| Crystal | Symmetry | System | Theory | Result |
|---|---|---|---|---|
| Cu<sub>2</sub>InBSe<sub>4</sub> | I-4, No. 82 | substitutional Be on the B site, Δμ at the growth limit of lowest defect ΔH<sub>f</sub> | r2SCAN with HSE06 band edges | defect formation enthalpy with the Fermi energy at midgap -0.31 eV |
| double perovskite Sr<sub>2</sub>MgReO<sub>6</sub> (001) | - | top layer half a plane of Sr<sub>2</sub>O<sub>2</sub>, then MgReO<sub>4</sub> | DFT-r2SCAN | outward shift δz of outer O atoms with respect to mid-slab 0.02 Å; outward shift δz of outer Sr atoms with respect to mid-slab -0.38 Å |